formula  symmetry  case  functional  remark  result
FeBi2O6  P42/mnm  As substituting for Bi, 1 in 8  AM05  -  density of states within about 0.4 eV of the Fermi level 0.288 states/eV per atom; spin polarisation near the Fermi level 19.09 %; net spin moment of the cell 15.85 μB; largest spin moment on one atom 3.540 μB
orthorhombic lanthanum vanadium trioxide  -  As-for-O substitution (As_O) (5-fold site), 1 in 24  DFT-PBEsol  not the ground state  density of states within about 0.4 eV of the Fermi level 0.472 states/eV per atom; spin polarisation near the Fermi level 80.14 %; net spin moment of the cell 14.98 μB; largest spin moment on one atom 1.453 μB
La3AgAl3Ge2  P31m, no. 157  neutral Al interstitial (Al_i), 27-atom cell  DFT-r2SCAN  -  density of states within about 0.4 eV of the Fermi level 0.452 states/eV per atom
Sc4SnN2S  P-6m2, no. 187  -  DFT-HSE06  -  density of states within about 0.4 eV of the Fermi level 0.284 states/eV per atom
ZrCoSi  Pnma, no. 62  -  rev-vdW-DF2  -  density of states within about 0.4 eV of the Fermi level 0.709 states/eV per atom
Hf2Cu2GeSiBi2  P-4m2, no. 115  -  LDA+SOC  -  density of states within about 0.4 eV of the Fermi level 0.281 states/eV per atom
CaMg2Cu4  I4/mmm, no. 139  neutral Ca-site vacancy (V_Ca), 28-atom cell  DFT-r2SCAN  -  density of states within about 0.4 eV of the Fermi level 0.344 states/eV per atom
La2Rh3Zn  P63/mmc, no. 194  -  rev-vdW-DF2  -  density of states within about 0.4 eV of the Fermi level 0.605 states/eV per atom
MnB2  P6/mmm  Si substituting for Mn, 1 in 8  optPBE-vdW  not the ground state  density of states within about 0.4 eV of the Fermi level 0.433 states/eV per atom; spin polarisation near the Fermi level -5.45 %; net spin moment of the cell 12.25 μB; largest spin moment on one atom 2.094 μB
RhNi3Ge4  Pm, no. 6  neutral Rh-site vacancy (V_Rh), 32-atom cell  DFT-r2SCAN  -  density of states within about 0.4 eV of the Fermi level 0.310 states/eV per atom
Si4CGe3  Pmm2, no. 25  Bi-for-Si substitution (Bi_Si) (site 8 of 8), 12.5% Bi  PBEsol+D3  -  density of states within about 0.4 eV of the Fermi level 0.227 states/eV per atom
HfRhAs  Pnma  -  optB88-vdW  -  density of states within about 0.4 eV of the Fermi level 0.260 states/eV per atom
ZrTiZnGa  I-4m2, no. 119  Nb-for-Zr substitution (Nb_Zr), 1 in 8  DFT-r2SCAN  -  density of states within about 0.4 eV of the Fermi level 0.702 states/eV per atom
Hf2TiSi2  P4/mbm, no. 127  neutral Si-site vacancy (V_Si), 30-atom cell  rev-vdW-DF2  -  density of states within about 0.4 eV of the Fermi level 0.879 states/eV per atom
FeSi  Pm-3m  -  DFT-HSE06  -  density of states within about 0.4 eV of the Fermi level 0.069 states/eV per atom
Ti2MoRu  P4/mmm, no. 123  neutral Mo-on-Ti antisite (Mo_Ti), 32-atom cell  r²SCAN+rVV10  -  density of states within about 0.4 eV of the Fermi level 0.759 states/eV per atom
W2TiMoTe8  P-6m2, no. 187  neutral Ti-on-W antisite (Ti_W), 36-atom cell  DFT-r2SCAN  -  density of states within about 0.4 eV of the Fermi level 0.362 states/eV per atom
YMo2W2Cu3O12  C2/m  -  DFT-r2SCAN  -  density of states within about 0.4 eV of the Fermi level 0.300 states/eV per atom; spin polarisation near the Fermi level 11.67 %; energy of mixing from YW4Cu3O12 and YMo4Cu3O12 in the Im-3 structure -48.73 meV/atom
Sc6Se2S3  C2/m, no. 12  Cl-for-S substitution (Cl_S) (site 2 of 2), 1 in 9  DFT-r2SCAN  -  density of states within about 0.4 eV of the Fermi level 0.563 states/eV per atom
Ti2TaAg3Al6  I4mm, no. 107  -  DFT-PBEsol  -  density of states within about 0.4 eV of the Fermi level 0.637 states/eV per atom
Ti4C3O  Cmmm, no. 65  neutral Ti-site vacancy (V_Ti) (next to 4 C and 2 O), 32-atom cell  DFT-HSE06  -  density of states within about 0.4 eV of the Fermi level 0.203 states/eV per atom
MgNi2AuN  P4/mmm, no. 123  Sn-for-Mg substitution (Sn_Mg), 1 in 6  DFT-r2SCAN  -  density of states within about 0.4 eV of the Fermi level 0.640 states/eV per atom
NbO-type molybdenum mononitride  -  neutral interstitial B (B_i), 24-atom cell  DFT-r2SCAN  -  density of states within about 0.4 eV of the Fermi level 0.429 states/eV per atom
MnFe2Ni  P3m1, no. 156  neutral Mn-site vacancy (V_Mn), 36-atom cell  DFT-PBEsol  doubtful  density of states within about 0.4 eV of the Fermi level 1.380 states/eV per atom; spin polarisation near the Fermi level -1.67 %; net spin moment of the cell 9.786 μB; largest spin moment on one atom 1.331 μB
TaMo2N3  P-31m  neutral N vacancy, 36-atom cell  DFT-PBEsol  doubtful: the average over energy may be far from the value at the Fermi level itself, and can even change the other way  density of states within about 0.4 eV of the Fermi level 0.403 states/eV per atom
TbRuGa3  Pm-3m, no. 221  Cu-for-Ru substitution (Cu_Ru), 1 in 6  DFT-r2SCAN  doubtful: the cells may be in different spin or electronic states, so their differences needn't come from the stated change  density of states within about 0.4 eV of the Fermi level 0.476 states/eV per atom; spin polarisation near the Fermi level -22.68 %; net spin moment of the cell 36.05 μB
MgPd6Ag5  C2/m  -  rev-vdW-DF2  -  density of states within about 0.4 eV of the Fermi level 0.499 states/eV per atom
Ni10HgAu  C2/m, no. 12  -  AM05  -  density of states within about 0.4 eV of the Fermi level 1.548 states/eV per atom; spin polarisation near the Fermi level -54.20 %; largest spin moment on one atom 0.534 μB
Sc4Ga3Ge  Pmm2, no. 25  -  DFT (LDA)  -  density of states within about 0.4 eV of the Fermi level 0.739 states/eV per atom
Ta5B2Ge  Fmmm, no. 69  Zr-for-Ta substitution (Zr_Ta) (4-fold site), 1 in 20  r²SCAN+SOC  -  density of states within about 0.4 eV of the Fermi level 0.364 states/eV per atom
LaCoAl6  P4/mmm, no. 123  Ge-for-Al substitution (Ge_Al) (5-fold site), 1 in 24  r²SCAN+SOC  -  density of states within about 0.4 eV of the Fermi level 0.358 states/eV per atom
Hf3TaAl2C2  P3m1, no. 156  Sc-for-Hf substitution (Sc_Hf) (site 2 of 3), 1 in 12  DFT (LDA)  -  density of states within about 0.4 eV of the Fermi level 0.366 states/eV per atom